First-principles data

gaseous [(InCl3)2]⁻, doublet, anion of: indium trichloride dimer | ωB97X-D3(BJ) | least positive Hirshfeld partial charge among the indium atoms: 0.34 e | most positive stockholder (Hirshfeld) charge of any In atom: 0.51 e | least positive Hirshfeld partial charge among the chlorine atoms: -0.38 e | most positive stockholder (Hirshfeld) charge of any Cl atom: -0.20 e | lowest Hirshfeld spin population on a single In atom: 0.01 | maximum Hirshfeld spin population on a single In atom: 0.62